DFT results

Crystal, Space group, System, Functional, Remark, Result
Ti3CoBi, No. 11, -, DFT (LDA), -, density of states within about 0.2 eV of the Fermi level 1.079 states/eV per atom
CrPd6Au2, C2/m, -, DFT-r2SCAN, not the ground state, density of states within about 0.2 eV of the Fermi level 1.072 states/eV per atom; spin polarisation near the Fermi level 40.02 %; largest spin moment on one atom 3.469 μB
CaCdZnSi2, No. 119, -, DFT-r2SCAN, -, density of states within about 0.2 eV of the Fermi level 0.232 states/eV per atom
Hf5ZrO2, No. 5, -, DFT-PBEsol, -, density of states within about 0.2 eV of the Fermi level 0.332 states/eV per atom
α′-Ag3In, No. 221, -1.2% [110] uniaxial strain, DFT-r2SCAN, -, "density of states within about 0.2 eV of the Fermi level 0.282 states/eV per atom; mean Fermi velocity 12.86 10⁵ m/s; energy relative to the unstrained cell 0.507 meV/atom; uniaxial stress, positive in tension -0.784 GPa"
CaCuAsF, No. 129, -1% [100] uniaxial strain, DFT-HSE06, -, "density of states within about 0.2 eV of the Fermi level 0.174 states/eV per atom; energy relative to the unstrained cell 0.366 meV/atom; uniaxial stress, positive in tension -0.521 GPa"
WNi4Ag3, No. 139, lattice parameters set to WPt4Ag3 values, DFT-PBEsol, -, density of states within about 0.2 eV of the Fermi level 0.631 states/eV per atom; elastic constant C11 115.3 GPa; elastic constant C12 44.70 GPa; elastic constant C13 21.54 GPa; elastic constant C33 0.74 GPa; elastic constant C44 37.00 GPa
TiNi4Al5, No. 123, -2% (001) biaxial strain, DFT-r2SCAN, -, "density of states within about 0.2 eV of the Fermi level 0.481 states/eV per atom; energy relative to the unstrained cell 7.682 meV/atom; mean in-plane stress, positive in tension -4.170 GPa"
Zr2Sn, No. 129, -, WC, -, density of states within about 0.2 eV of the Fermi level 0.791 states/eV per atom
HgSnSeTe, No. 156, -, DFT (LDA), -, density of states within about 0.2 eV of the Fermi level 0.263 states/eV per atom
Pb2CSn, Ama2, -, mTASK, -, density of states within about 0.2 eV of the Fermi level 0.250 states/eV per atom
NbAl8, I4/mmm, -, LDA (VWN), -, density of states within about 0.2 eV of the Fermi level 0.588 states/eV per atom
ZrFeSb, No. 186, -, DFT-PBEsol, -, density of states within about 0.2 eV of the Fermi level 0.715 states/eV per atom; spin polarisation near the Fermi level -85.09 %; largest spin moment on one atom 1.025 μB; magnetocrystalline anisotropy (positive for an easy axis) -0.058 meV/atom; magnetocrystalline anisotropy per volume (positive for an easy axis) -0.523 MJ/m³; orbital moment of the most magnetic element 0.039 μB
Ge5Si4C, No. 44, -0.5% (001) biaxial strain, DFT-r2SCAN, -, "density of states within about 0.2 eV of the Fermi level 0.060 states/eV per atom; energy relative to the unstrained cell 0.582 meV/atom; mean in-plane stress, positive in tension -0.910 GPa"
LiAgHgTaTe4, P222, -, DFT-PBEsol, -, density of states within about 0.2 eV of the Fermi level 0.240 states/eV per atom
Cr2GaC MAX phase, No. 194, -2% (0001) biaxial strain, DFT (LDA), -, density of states within about 0.2 eV of the Fermi level 0.766 states/eV per atom